Computed values

amorphous phase of GeSe2, one Kr atom, single-cell bottleneck, center-to-nearest-atom distance 2 Å in the pristine glass, closest approach 3.25 Å between Kr and Se
functional: rev-vdW-DF2 on r2SCAN+rVV10 geometries
remark: not checked against measurements; a learned potential made the glass; one of the path's saddles is unconfirmed, so the barrier may be too low
permeation activation energy EP (maximum along the most favorable pathway through the glass, measured from the free gas): 0.92 eV
diffusion energy barrier ΔE_diff (top of the easiest pathway through the glass, with the lowest-energy site as zero): 1.07 eV

amorphous phase of Hf2Si2O5N2, one N2 molecule, at one cell's bottleneck, in a ring of 1 Hf, 5 Si, 4 N and 2 O atoms, centred 2.15 Å from the nearest atom of the undisturbed glass, closest contact N to O 2.32 Å
functional: rev-vdW-DF2 on r2SCAN+rVV10 geometries
remark: not checked against measurements; a learned potential made the glass; for the intact gas, which may also react with the glass
permeation activation energy EP (maximum along the most favorable pathway through the glass, measured from the free gas): 2.61 eV
diffusion energy barrier ΔE_diff (top of the easiest pathway through the glass, with the lowest-energy site as zero): 2.19 eV